First-principles data

## rhombohedral BaTiO3 in R3m, Cd substituting for Ti, 1 in 7
SCAN results
remark: doubtful: it includes the strain energy of another functional's geometry
energy of substitution: 9.91 eV

## Zr4AlAs in P4/mcc, neutral N interstitial, 24-atom cell, from the pure elements
hybrid DFT (HSE06) results
remark: doubtful: it includes the strain energy of another functional's geometry
formation enthalpy: -1.70 eV